formula & space group & theory & formation energy [eV per atom] \\
\hline
LiFeSi$_2$O$_6$ & P2$_1$, no. 4 & r²SCAN+U & -2.55 \\